First-principles data

According to harmonic transition-state theory on RPBE//rev-vdW-DF2, the bond scission of adsorbed CH3CH2CH2 that gives CH3CH2CH* and H* on ruthenium (10-11) has a log10(kf/s⁻¹) at 200 °C of 10.2, a log10(kf/s⁻¹) at 300 °C of 10.7, a log10(kf/s⁻¹) at 400 °C of 11.2 and a lg(k_rev/s⁻¹) at 300 °C, site-normalised, unit coverages of 4.5.
According to harmonic transition-state theory on rev-vdW-DF2, scission of surface-bound MoO(OH)Br2 into surface-bound MoOBr2 and OH on Mo(110) (remark: this method missed its lab check on barriers; further bonds break past the saddle) has a log10(kf/s⁻¹) at 200 °C of 4.0, a log10(kf/s⁻¹) at 300 °C of 5.6, a log10(kf/s⁻¹) at 400 °C of 6.8 and a lg(k_rev/s⁻¹) at 300 °C, site-normalised, unit coverages of 4.7.